Calculated properties

Q: What does DD-RSH-CAM give for a Zn_Zr center in ordered Hf0.5Zr0.5O2 in P-1, no. 2 (alloy with an ordered atomic arrangement)?
A: The transition level above valence band (0/-2) is 2.08 eV and the transition level below conduction band (0/-2) is 4.44 eV.

Q: What does HSE06 give for the (V_Ga + V_O) complex in indium gallium zinc oxide in P2/m, no. 10 (Ga and Zn ordered in rows, charge 0, spin 1/2, on the O site with 2 Ga and 2 Zn at a mean 1.99 Å, about C1 symmetry, nucleus: Ga with 5 O at 1.87 to 2.17 Å, 1.88 Å from the atom with the most spin)?
A: The net spin on the atom (in its Voronoi cell) is -0.010 electrons, the net s spin on the atom (in its PAW sphere) is -0.006 electrons, the net p spin on the atom (in its PAW sphere) is -0.010 electrons and the net d spin on the atom (in its PAW sphere) is 0.001 electrons.

Q: What does B2GP-PLYP-D3(BJ)//ωB97X-D3(BJ) give for the gas-phase dissociative electron attachment e⁻ + CH2Br2 → CHBr2⁻ + H (remark: not checked against measurements)?
A: The thermochemical threshold energy at 0 K is 2.43 eV.

Task: estimate the RPBE on rescaled rev-vdW-DF2 geometries result for one Zr dopant at a first-layer Mo lattice site of the Mo(110) slab (remark: the same calculation in rev-vdW-DF2 missed its lab check on pure metals).
Answer: substitution energy (Zr taken from solid Zr, Mo returned to solid Mo) -1.03 eV and segregation energy (from the like site 4.4 Å deep, negative if this site is favored) -0.84 eV

Q: What does a collision-limit estimate on PBE0-D3(BJ) give for the gas-phase reaction InH2(NiPr2) → InH2 + NiPr2 (remark: not checked against measurements)?
A: The log10 of an upper bound on the high-pressure rate constant in s⁻¹ (200 °C) is -8.4, the log10 of an upper bound on the high-pressure rate constant in s⁻¹ (300 °C) is -3.6 and the log10 of an upper bound on the high-pressure rate constant in s⁻¹ (400 °C) is -0.3.

Q: What does transition-state theory on r2SCAN+rVV10 give for the etch step *CoI + *I → CoI2(g) (the Co is an adatom, and takes I from the terrace) on Co(0001) with 1.2 I/nm² on the terrace (surface area of 0.84 nm² per cell) (remark: not checked against measurements; the products lie above the transition state)?
A: The log10 of the rate constant of crossing the barrier in s⁻¹ (25 °C) is 11.0, the log10 of the rate constant of crossing the barrier in s⁻¹ (250 °C) is 11.5 and the log10 of the rate constant of crossing the barrier in s⁻¹ (600 °C) is 11.8.

Q: What does transition-state theory on rev-vdW-DF2//r2SCAN+rVV10 give for the reaction H(g) + Cl* → HCl(g) (abstraction by a radical) at a surface Si atom on Cl-covered Si(001)-2×1, with one C atom just under the site (2.36 nm² cell) (remark: r2SCAN+rVV10 missed its lab check on barriers)?
A: The log10 of the rate of crossing the barrier in s⁻¹ (from the gas at 1 Torr, per free site, 400 °C) is 4.9, the log10 of the rate of crossing the barrier in s⁻¹ (from the gas at 1 Torr, per free site, 600 °C) is 5.1, the log10 of the rate of crossing the barrier in s⁻¹ (from the gas at 1 Torr, per free site, 800 °C) is 5.3 and the log10 of the rate of crossing the barrier in s⁻¹ (from the gas at 1 Torr, per free site, 1000 °C) is 5.4.

Task: estimate the RPBE//rev-vdW-DF2 result for RuF5* + BH2* → RuF4* + BH2F* on Ru(0001) (remark: this method puts whole depositions too far uphill; a bond is so stretched that an adsorbate may be little more than its pieces).
Answer: reaction energy (each species adsorbed separately) -1.34 eV

Task: estimate the r2SCAN+rVV10 result for NH3 adsorbate on Si(111) with a complete Si–OH termination layer (associative (non-dissociative) adsorption at 0.87 nm⁻²) (remark: an idealized termination).
Answer: deformation energy of the surface 0.19 eV, deformation energy of the adsorbate 0.00 eV, interaction energy of the deformed adsorbate and surface -0.93 eV, nonlocal dispersion term of the adsorption energy -0.11 eV, zero-point energy change on adsorption 0.11 eV and highest harmonic wavenumber of the adsorbate 3591 cm-1

Task: estimate the RPBE-D3//r2SCAN+rVV10 result for OH adsorbed on hydroxylated rutile SnO2(110), with 4.7 terminal OH and 4.7 bridging OH per nm² (associative (non-dissociative) adsorption at 0.78 nm⁻²) (remark: not checked against measurements; depends on the slab's thickness; at best metastable, as a reacted form is lower in r2SCAN+rVV10).
Answer: adsorption energy (negative if bound) -0.52 eV

Task: estimate the HISS result for a Si DB (back bonds: 2 Ge, 1 O) near the HfO2/SiO2/Si0.75Ge0.25(001) interface (Si0.75Ge0.25 pseudomorphic to Si) (0.4 Å into the Si0.75Ge0.25 from interface 4, the lower (001) face of Si0.75Ge0.25 against SiO2, total charge 0, reaction: Si-H + NH3 → Si-NH2 + H2) (remark: one path at one site in one model; the products have a lower arrangement; not checked against measurements).
Answer: reverse barrier 1.48 eV

Q: What does B2GP-PLYP-D3(BJ)//ωB97X-D3(BJ) give for cleavage of the CFI–F bond in gas-phase CF2I (remark: not checked against measurements)?
A: The bond dissociation energy at 0 K is 4.18 eV.

Task: estimate the LDA result for polar Pca2₁ Hf0.5Zr0.5O2 containing Ca on 3.12% of cation sites together with compensating O-site vacancies on 1.56% of O sites (-1% biaxially strained (001) film, disorder represented by a single Zr16Hf15CaO63 SQS, concerted polarization flip, polar and spacer layers exchanging roles) (remark: not checked against measurements).
Answer: switching barrier 52.0 meV per formula unit, energy of the reversed state relative to the start, with the dopants left in place 22.4 meV per formula unit and spontaneous polarization (half the charge switched along c) 54.3 μC/cm²

Task: estimate the r²SCAN result for F at the Rh(111)/Ti(0001) coincidence interface (interfacial solute density of one atom per 1.00 nm², 16:13 surface cells in coincidence at 13.9°, titanium layer strained by 1.6% and 1.6%) (remark: this method missed its lab check; an idealized interface, with no sites tried inside the Ti; a lower structure may exist; the conductor would break within itself first).
Answer: Rice-Wang change in the work of separation per solute atom (negative if embrittling) (solute on the Rh fracture surface) 0.76 eV and change in the work of separation per area (solute on the Rh fracture surface) 0.12 J/m²

Q: What does PBE0-D3(BJ)//ωB97X-D3(BJ) give for gaseous RhI3⁺ (doublet, rearranged, cation of: rhodium triiodide) (remark: a ground state's spin is unsure)?
A: The electronic energy of the quartet relative to the doublet is 0.28 eV.

Task: estimate the B3LYP-D4/C-PCM result for the fourth intermediate in the aqueous cleavage of the Si-N bond of Si(NH2)3-NHSi(OH)3 (a cluster model of silicon nitride) by water (helped by H3PO4) (3 further explicit waters, etchant at 1 mol/L, associative path; at this point: adduct).
Answer: Si-N distance (bond to the leaving group) 1.769 Å

Q: What does r²SCAN give for a Zn atom (neighbours O at 1.97, 2.01, 2.03 and 2.12 Å; nearest metal Zn at 2.90 Å; 2.29 Å from the defect) at an O vacancy (charge +1; the missing O was bonded to 2 In and 2 Zn; nearest metals In at 1.7 Å, Zn at 2.0 Å, Zn at 2.3 Å, Ga at 3.0 Å and In at 3.1 Å) in amorphous In-Ga-Zn oxide (In:Ga:Zn = 1:1:4) (remark: not checked against measurements; a learned potential made the glass; the isotropic part lacks core polarization; this form is never the stable one in HSE06)?
A: The isotropic ⁶⁷Zn hyperfine coupling is 40.9 MHz, the principal ⁶⁷Zn hyperfine value (smallest in size) is 37.7 MHz, the principal ⁶⁷Zn hyperfine value (middle in size) is 39.8 MHz and the principal ⁶⁷Zn hyperfine value (largest in size) is 45.3 MHz.

Q: What does LDA on r2SCAN+rVV10 geometries give for a wurtzite GaN(0001) capacitor with short-circuited W(110) electrodes (8 cation planes thick, bcc W strained to fit the film, single domain) (remark: not checked against measurements; an interface reacted; a band edge is near the Fermi level in r2SCAN+rVV10, so carriers may spill into the film)?
A: The out-of-plane electric field in the film (negative if it opposes the polarization) is 5.2 MV/cm.

Q: What does r2SCAN+rVV10 give for a two-quintuple-layer α-In2Se3 slab with stacking sequence AbBcA-BaCcB and both tetrahedral sides turned away from the van der Waals gap (biaxial strain of -4%, stacking sequence read from the bottom up, capital letters denote anions) (remark: not checked against measurements; a layer's own planes slip at some shifts, so it may keep its form only by symmetry)?
A: The valence band maximum relative to the vacuum above (at 0.17 of the way from Γ to M) is -4.933 eV, the share of the valence band maximum on layer 1 from the bottom is 55 %, the share of the valence band maximum on layer 2 from the bottom is 45 %, the conduction band minimum relative to the vacuum above (at Γ) is -3.911 eV, the share of the conduction band minimum on layer 1 from the bottom is 49 % and the share of the conduction band minimum on layer 2 from the bottom is 51 %.

Q: What does ωB97M-V//ωB97X-D3(BJ) give for the gas-phase dipolar dissociation e⁻ + Ni(CO)2 → Ni(CO)⁻ + CO⁺ + e⁻ (remark: not checked against measurements; unsure, as CCSD(T) disagrees)?
A: The thermochemical threshold energy at 0 K is 15.53 eV.

Q: What does DD-RSH-CAM give for interstitial As in zinc-blende CdS in F-43m (remark: a lower state may be missing; the guest may have taken a host atom's site; this method missed its lab check)?
A: The transition level above valence band (+3/+1) is 1.13 eV, the transition level below conduction band (+3/+1) is 1.55 eV, the transition level above valence band (0/-1) is 2.36 eV and the transition level below conduction band (0/-1) is 0.32 eV.

Task: estimate the rev-vdW-DF2//r2SCAN+rVV10 result for an inhibitor layer of benzoic acid (bound by PhCOOH + OH* → C7H5O2* + H2O) on amorphous SiO2 with 4.1 OH/nm² (A = 1.45 nm² per cell) (remark: r2SCAN+rVV10 missed its lab check on layers' densities and losses; one patch of a glass that a learned potential made; the slab has a lower form).
Answer: reaction energy per added molecule (from 0 to 0.7 per nm²) -0.36 eV, reaction energy per added molecule (from 0.7 to 1.4 per nm²) -0.02 eV, reaction energy per added molecule (from 1.4 to 2.1 per nm²) 0.13 eV, reaction energy per added molecule (from 2.1 to 2.8 per nm²) 0.09 eV, reaction energy per added molecule (from 2.8 to 3.4 per nm²) 0.13 eV and reaction energy per added molecule (from 3.4 to 4.1 per nm²) 0.60 eV

Task: estimate the PBEsol + dilute-defect thermodynamics with r2SCAN vibrations result for Zr_Al antisite paired with an Al interstitial in Zr3Al in Pm-3m, no. 221 (lowest-energy configuration found) (remark: not checked against measurements).
Answer: log10 of the equilibrium concentration per lattice site at 400 °C (stoichiometric crystal) -27.6, log10 of the equilibrium concentration per lattice site at 400 °C (0.2 at.% excess Al) -28.4 and log10 of the equilibrium concentration per lattice site at 400 °C (0.2 at.% excess Zr) -26.8

Q: What does transition-state theory on rev-vdW-DF2//r2SCAN+rVV10 give for the reaction [C5HF6O2]* + MoCl5 → Cl* + [C5HF6O2]MoCl4* at a full inhibitor layer of hexafluoroacetylacetone (enol) (bound by Hhfac → C5HO2F6* + ½ H2; 2.8 per nm²) on bare TiN(100) (1.78 nm² cell, gas at 10 Pa) (remark: not checked against measurements; from a constrained structure, not a true saddle; the adsorbed precursor is ionized, so this holds only at about one per cell; with estimated vibrations)?
A: The log10 of the rate constant of the reaction from the adsorbed state in s⁻¹ (400 °C) is -16.9.

Task: estimate the r2SCAN+rVV10 result for BaSnO3 with the perovskite structure (pseudomorphic (001) layer, equibiaxial strain -3%, crystal symmetry I4/mcm, pseudocubic axis convention a ≤ b) (remark: this method missed its lab check; r2SCAN+rVV10 missed a lab check of how strain shifts anatase's soft mode).
Answer: soft-mode frequency along a 149 cm-1, soft-mode frequency along b 149 cm-1, soft-mode frequency along c 221 cm-1, soft-mode share of the ionic permittivity along a 0.23, soft-mode share of the ionic permittivity along b 0.23 and soft-mode share of the ionic permittivity along c 0.84

Task: estimate the transition-state theory on optB88-vdW//r2SCAN+rVV10 result for MoCl5 adsorbed on a full inhibitor layer of hexafluoroacetylacetone (enol) (bound by Hhfac + NH2* → C5HO2F6* + NH3; 1.7 per nm²), less one molecule per cell, on a-Si3N4 with an areal density of 4.3 per nm² for NH2 and 4.3 per nm² for NH (A = 1.16 nm² per cell) (remark: not checked against measurements; one patch of a glass that a learned potential made; the slab has a lower form; with estimated vibrations).
Answer: Arrhenius activation energy of molecular desorption (400 °C) 1.32 eV, log10 of the rate constant of molecular desorption in s⁻¹ (250 °C) 5.2, log10 of the rate constant of molecular desorption in s⁻¹ (400 °C) 8.0 and log10 of the rate constant of molecular desorption in s⁻¹ (550 °C) 9.8

Task: estimate the rev-vdW-DF2 result for the band of the bend of NH bonded to three Ga (the higher in wavenumber of 2 such; 10 modes per cell) on GaN(10-10) with OH and H coadsorbed one per site on all first-layer Ga and N atoms respectively (in-plane cell area of 1.0 nm²) (remark: not checked against measurements).
Answer: infrared intensity (per cell, field normal to the surface) 20 km/mol

Q: What does HSE06 give for nickel digermanide in Cmce, no. 64 (r2SCAN-optimized geometry, lattice parameters a > b > c)?
A: The product ρλ of resistivity and mean free path (constant mean free path, along a) is 20.4 ×10⁻¹⁶ Ω m², the product ρλ of resistivity and mean free path (constant mean free path, along b) is 10.4 ×10⁻¹⁶ Ω m², the product ρλ of resistivity and mean free path (constant mean free path, along c) is 10.3 ×10⁻¹⁶ Ω m² and the product ρλ of resistivity and mean free path (constant mean free path, from the conductivity's mean over directions) is 12.4 ×10⁻¹⁶ Ω m².

Task: estimate the RPA+rSE@PBEsol//r2SCAN+rVV10 result for H2S on the clean diamond(100)-(2×1) surface with symmetric dimers (associative (non-dissociative) adsorption at 0.99 nm⁻²) (remark: this method missed its lab check; at best metastable, as a reacted form is lower in r2SCAN+rVV10).
Answer: adsorption energy (negative if bound) -0.24 eV

Q: What does a mean-field microkinetic model on optB88-vdW//rev-vdW-DF2 (worse than guessing on published processes) give for thermal ALD of Rh on Rh(111) from Rh(acac)(cod), then AlH3(N(CH3)3) (doses: 10 Pa for 2 s then 100 Pa for 10 s, with 5 s purges, acac: acetylacetonate, cod: 1,5-cyclooctadiene) (remark: this model missed its lab check; the model has no sink for the precursor's carbon, so any that stays limits growth; the cycles deposit an excess of the co-reactant's metal, with solid RhAl favoured; the co-reactant alone keeps depositing its own metal)?
A: The net Rh growth per cycle (100 °C) is 0.031 atoms/nm² and the net Rh growth per cycle (400 °C) is 0.00 atoms/nm².

Task: estimate the scalar-relativistic PBE0 result for an isolated system of one neutral iodine atom and one neutral xenon atom (collision: head-on, energy: CM frame, electronic state: lowest found) (remark: not checked against measurements).
Answer: distance of closest approach (at 1000 eV) 0.753 Å and distance of closest approach (at 3000 eV) 0.538 Å

Task: estimate the HSE06 on r2SCAN geometries result for an O atom (bonded to 2 In and 1 Ga at 1.81 to 2.11 Å) in amorphous multicomponent oxide with In, Ga and Zn cations in a mole ratio of 1:2:1 (quenched structure 4, no defects) (remark: such values missed their lab check; a learned potential made the glass).
Answer: quadrupole coupling C_Q of ¹⁷O 4.74 MHz